Q: What does RPBE on r²SCAN geometries give for Cu_Ir in Ir [#225] (remark: not checked against measurements)?
A: The solution energy of Cu relative to bulk Cu is 0.39 eV.

Q: What does RPBE on r²SCAN geometries give for Cu_i in ZrN [#225] (remark: not checked against measurements; it pushes an atom of N off its site)?
A: The solution energy of Cu relative to bulk Cu is 6.94 eV.

Task: estimate the PBE0-D3(BJ) on r²SCAN+rVV10 geometries result for one Kr atom in organosilicate glass (SiCOH) with one methyl group to three Si (modelled as Si30C10O55H30) (at one cell's lowest site, centred 3.22 Å from the nearest atom of the undisturbed glass, closest contact Kr to H 3.28 Å) (remark: not checked against measurements; the glass is a bond-switching model).
Answer: incorporation energy relative to the isolated gas species (negative if bound) -0.33 eV

Q: What does DFT-r2SCAN give for Ag on Rh's site in Rh [Fm-3m] (remark: not checked against measurements)?
A: The solution energy of Ag relative to bulk Ag is 1.12 eV.

Task: estimate the PBEsol on r²SCAN geometries result for Ru_i in amorphous LaAlO3 (charge +3, Fermi level at mid-gap, mean over cells' lowest sites) (remark: not checked against measurements; a learned potential made the glass).
Answer: solution energy referenced to bulk Ru 3.70 eV and solution energy relative to a free Ru atom -4.07 eV

Q: What does DD-PBE0 on r²SCAN geometries give for an extra Mo atom in amorphous HfAl2O5 (charge 0, mean over cells' lowest sites) (remark: not checked against measurements; a learned potential made the glass; the glass settled further in some cells)?
A: The solution energy relative to a free Mo atom is -0.73 eV.

Q: What does rev-vdW-DF2 on r²SCAN+rVV10 geometries give for one NH3 molecule in organosilicate glass (SiCOH) with CH2 as a quarter of its bridges (modelled as Si32C16O48H32) (at one cell's lowest site, centred 2.35 Å from the nearest atom of the undisturbed glass, closest contact H to O 2.16 Å) (remark: not checked against measurements; the glass is a bond-switching model)?
A: The incorporation energy relative to the isolated gas species (negative if bound) is -0.48 eV.

Task: estimate the rev-vdW-DF2 on r²SCAN+rVV10 geometries result for one H2O molecule in OSG network (SiCOH) of composition Si27C18O45H54 with 1.5 silicon atoms per CH3 group (at one cell's lowest site, centred 2.92 Å from the nearest atom of the undisturbed glass, closest contact H to O 2.07 Å) (remark: not checked against measurements; the glass is a bond-switching model).
Answer: incorporation energy relative to the isolated gas species (negative if bound) -0.38 eV

Q: What does RPBE on r²SCAN geometries give for Co_Nb in NbN [#187] (rich limits set by the pure elements or spontaneous vacancies, ignoring other compounds) (remark: not checked against measurements)?
A: The defect formation energy of dissolved Co, Nb-rich chemical potentials, bulk Co reference is 3.24 eV and the defect formation energy of dissolved Co, N-rich chemical potentials, bulk Co reference is 1.33 eV.

Task: estimate the DFT-r2SCAN result for Cu_Ti in Ti2CN [#141] (an ordered alloy) (remark: not checked against measurements).
Answer: defect formation energy of dissolved Cu, chemical potentials fixed by bulk Cu and bulk Ti 5.36 eV

Task: estimate the DD-PBE0 on r²SCAN geometries result for an extra Sn atom in amorphous SiOₓ with x = 1.5 (charge +2, Fermi level at mid-gap, mean over cells' lowest sites) (remark: not checked against measurements; the glass is a bond-switching model).
Answer: solution energy relative to a free Sn atom 1.24 eV

Q: What does RPBE on r²SCAN geometries give for W_Ti in TiAl3 [#139] (rich limits set by the pure elements or spontaneous vacancies, ignoring other compounds) (remark: not checked against measurements)?
A: The defect formation energy of dissolved W, Ti-rich chemical potentials, bulk W reference is 0.73 eV and the defect formation energy of dissolved W, Al-rich chemical potentials, bulk W reference is -0.83 eV.

Task: estimate the PBEsol on r²SCAN geometries result for Ge_i in NiSi [#62] (remark: not checked against measurements; it pushes an atom of Si off its site).
Answer: solution energy of Ge relative to bulk Ge 3.32 eV

Q: What does DFT-r2SCAN give for an extra Ga atom in OSG (SiCOH) in which one quarter of the bridges are CH2 (charge +3, Fermi level at mid-gap, mean over cells' lowest sites) (remark: not checked against measurements; the glass is a bond-switching model)?
A: The solution energy referenced to bulk Ga is 7.88 eV and the solution energy relative to a free Ga atom is 5.05 eV.

Task: estimate the RPBE on rescaled r²SCAN geometries result for Ar trapped at a vacancy of Al in Al3Sc [Pm-3m] (Ar next to 4 Sc and 8 Al, including the vacancy's formation, Ar taken from Ar gas, removed Al referred to the pure element) (remark: not checked against measurements).
Answer: solution energy without ZPE correction 5.71 eV and dissolution energy with r2SCAN zero-point correction 5.74 eV

Q: What does PBEsol on rescaled r²SCAN geometries give for interstitial P in IrAl [Pm-3m] (most stable site, P next to 2 Al and 4 Ir, P taken from P2 gas) (remark: not checked against measurements; the real crystal is probably full of vacancies, unlike this ideal one; the small cell strains the interstitial, raising its energy)?
A: The solution energy without ZPE correction is 5.26 eV and the dissolution energy with r2SCAN zero-point correction is 5.32 eV.

Q: What does PBE0-D3(BJ) on r²SCAN+rVV10 geometries give for one N2 molecule in low-density amorphous SiO2 (at one cell's lowest site, centred 3.26 Å from the nearest atom of the undisturbed glass, closest contact N to O 3.17 Å) (remark: not checked against measurements; the glass is a bond-switching model)?
A: The incorporation energy relative to the isolated gas species (negative if bound) is -0.30 eV.

Q: What does optB86b-vdW on r²SCAN geometries give for Ru on B's site in NbB2 [P6/mmm] (remark: not checked against measurements)?
A: The defect formation energy of dissolved Ru, chemical potentials fixed by bulk Ru and bulk B is 2.78 eV.

Task: estimate the PBEsol on r²SCAN geometries result for an extra Zn atom in hydrogenated amorphous silicon carbide (SiC:H) with 42% H (charge 0, mean over cells' lowest sites) (remark: not checked against measurements; the glass is a bond-switching model).
Answer: solution energy referenced to bulk Zn 1.34 eV and solution energy relative to a free Zn atom -0.24 eV

Q: What does r²SCAN+rVV10 give for one H2O molecule in vitreous Y2O3 (at one cell's lowest site, centred 2.21 Å from the nearest atom of the undisturbed glass, closest contact H to O 1.43 Å) (remark: not checked against measurements; a learned potential made the glass; for the intact gas, which may also react with the glass)?
A: The incorporation energy relative to the isolated gas species (negative if bound) is -1.14 eV and the zero-point correction to the dissolution energy is 0.07 eV.

Task: estimate the RPBE on rescaled r²SCAN geometries result for hydrogen trapped by the molybdenum vacancy in Mo3Si [#223] (H next to 3 Mo and 1 Si, including the vacancy's formation, H taken from H2 gas, removed Mo referred to the pure element) (remark: not checked against measurements).
Answer: solution energy without ZPE correction 2.19 eV and dissolution energy with r2SCAN zero-point correction 2.27 eV

Q: What does rev-vdW-DF2 on r²SCAN+rVV10 geometries give for one Cl2 molecule in sp²-bonded amorphous BN (at one cell's lowest site, centred 3.2 Å from the nearest atom of the undisturbed glass, closest contact Cl to N 2.85 Å) (remark: not checked against measurements; the glass is a bond-switching model; for the intact gas, which may also react with the glass)?
A: The incorporation energy relative to the isolated gas species (negative if bound) is -0.82 eV.

Task: estimate the RPBE on r²SCAN geometries result for Ti_Cu in Cu [#225] (remark: not checked against measurements).
Answer: solution energy of Ti relative to bulk Ti 0.21 eV

Task: estimate the r²SCAN+rVV10 result for one CO molecule in BPSG oxide with atomic ratios B/Si = 3/14 and P/Si = 2/14 (simulation cell Si28B6P4O75) (at one cell's lowest site, centred 2.84 Å from the nearest atom of the undisturbed glass, closest contact O to O 2.89 Å) (remark: not checked against measurements; the glass is a bond-switching model).
Answer: incorporation energy relative to the isolated gas species (negative if bound) -0.29 eV and zero-point correction to the dissolution energy 0.03 eV